Simulation summary

Cd₈Se₃STe₄ (Pm)
functional: DFT-LDA
remark: doubtful: it includes the strain energy of another functional's geometry
formation energy referenced to the R3m phases of Cd₂SeTe and Cd₂STe: 0.510 meV/atom